Simulation summary

Calculations on Ru2USi2 in I4/mmm with DFT (PBEsol) (remark: in its own antiferromagnetic order) yield a magnetic moment of 0.0 μB/atom.

Calculations on 2-MnP4 with PBE0 yield a magnetic moment of 0.0 μB/atom.